Simulation summary

r2SCAN+rVV10 run on F-terminated amorphous Al2O3 (7.2 F nm⁻²), reaction [C6H7N]* + MoCl5 → [C6H7N]·MoCl5 at a full inhibitor layer of aniline (bound by aniline → aniline*; 0.9 per nm²), A = 1.11 nm² per cell (remark: not checked against measurements; one patch of a glass that a learned potential made; the slab has a lower form) finished: ΔETS (vs. separated reactants) = 0.17 eV, transition-state energy relative to the adsorbed state = 1.23 eV, final-state energy with products adsorbed, relative to reactants at infinite separation = -0.56 eV, overall energy change of reaction from isolated reactants to isolated products = 0.95 eV
HSE06-D3(BJ)//r2SCAN+rVV10 run on methylated amorphous SiO2 with 2.8 × 10¹⁴ Si-CH3/cm² and 1.4 × 10¹⁴ OH/cm² (SiOCH model), reaction O-H* + Si(NCO)4 → O-Si(NCO)3* + HNCO at a full inhibitor layer of (dimethylamino)trimethylsilane (bound by SiMe3(NMe2) + H* → SiC3H9* + C2H7N; 0.7 per nm²), A = 1.45 nm² per cell (remark: not checked against measurements; one patch of a glass that a learned potential made; the slab may have a lower form) finished: ΔETS (vs. separated reactants) = 1.06 eV, transition-state energy relative to the adsorbed state = 1.91 eV, shift of the transition-state energy by the inhibitor, inhibited less uninhibited surface, each at its best site = 0.59 eV, final-state energy with products adsorbed, relative to reactants at infinite separation = -0.64 eV, overall energy change of reaction from isolated reactants to isolated products = -0.26 eV
r2SCAN+rVV10 run on clean Cu(100) surface, reaction Ru(EtCp)2 → C14H17Ru* + H* (by C-H scission; Ru(EtCp)2 = bis(ethylcyclopentadienyl)ruthenium) at a full inhibitor layer of (dimethylamino)trimethylsilane (bound by SiMe3(NMe2) → SiC5H14N* + ½ H2; 2.0 per nm²), A = 1.01 nm² per cell (remark: not checked against measurements) finished: ΔETS (vs. separated reactants) = 1.17 eV, shift of the transition-state energy by the inhibitor, inhibited less uninhibited surface, each at its best site = 1.30 eV, final-state energy with products adsorbed, relative to reactants at infinite separation = 0.60 eV
optB88-vdW//r2SCAN+rVV10 run on OH-terminated amorphous HfO2 (6.7 OH nm⁻²), reaction O-[C8H11O2Si]* + HfCp(NMe2)3 → O-Hf(C5H5)(NMe2)2* + [C8H11O2Si]NMe2* (HfCp(NMe2)3 = (cyclopentadienyl)tris(dimethylamido)hafnium) at a full inhibitor layer of trimethoxy(phenyl)silane (bound by SiPh(OMe)3 + H* → SiC8H11O2* + CH4O; 2.5 per nm²), less one molecule per cell,, A = 1.19 nm² per cell (remark: not checked against measurements; an unconfirmed saddle; one patch of a glass that a learned potential made; other bonds change too; the reference layer relaxed to a lower form) finished: ΔETS (vs. separated reactants) = 0.77 eV, transition-state energy relative to the adsorbed state = 2.15 eV
optB88-vdW//r2SCAN+rVV10 run on clean W(110) surface, reaction Mo(CO)6 → Mo(CO)6* (between the inhibitors) at a full inhibitor layer of (dimethylamino)dimethyl(octyl)silane (bound by SiMe2(nOct)(NMe2) → SiC11H26N* + CH3*; 1.3 per nm²), A = 1.48 nm² per cell (remark: not checked against measurements; the inhibitors move aside, over an unknown barrier; the top may be a constrained point on the way into the layer) finished: ΔETS (vs. separated reactants) = -0.15 eV, transition-state energy relative to the adsorbed state = 0.69 eV
r2SCAN+rVV10 run on Ru(0001), with a quarter layer of O in hcp hollows (2×2), reaction Ru(tmm)(CO)3 → C7H5O3Ru* + H* (by C-H scission, on the surface's metal atoms; Ru(tmm)(CO)3 = tricarbonyl(trimethylenemethane)ruthenium) at a full inhibitor layer of aniline (bound by aniline → C6H6N* + ½ H2; 4.0 per nm²), 1.76 nm² cell (remark: not checked against measurements; an unconfirmed saddle; includes a rearrangement of the surface; the inhibitors move aside, over an unknown barrier) finished: ΔETS (vs. separated reactants) = 1.59 eV, transition-state energy relative to the adsorbed state = 2.13 eV, shift of the transition-state energy by the inhibitor, inhibited less uninhibited surface, each at its best site = 3.71 eV
rev-vdW-DF2//r2SCAN+rVV10 run on bare TiN(100), reaction Mo(CO)6 → Mo(CO)5* + CO* at a full inhibitor layer of 1,2,4-triazole (bound by triazole → C2H2N3* + ½ H2; 5.6 per nm²), 1.78 nm² cell (remark: not checked against measurements; from a constrained structure, not a true saddle; its electronic state is in doubt) finished: ΔETS (vs. separated reactants) = 4.16 eV, transition-state energy relative to the adsorbed state = 4.70 eV, shift of the transition-state energy by the inhibitor, inhibited less uninhibited surface, each at its best site = 4.73 eV
r2SCAN+rVV10 run on (0001) surface of wurtzite CoO bearing 5.7 bridging OH groups per square nanometre, representing cobalt native oxide, reaction C2H5O* + H2O → EtOH + OH* at a full inhibitor layer of ethanol (bound by EtOH + OH* → C2H5O* + H2O; 5.7 per nm²), A = 1.40 nm² per cell (remark: this method missed its lab check on layers' densities and losses; the reference surface relaxed to a lower form) finished: ΔETS (vs. separated reactants) = -0.28 eV, final-state energy with products adsorbed, relative to reactants at infinite separation = -0.43 eV, overall energy change of reaction from isolated reactants to isolated products = 0.24 eV, energy of desorption of the volatile product = 0.67 eV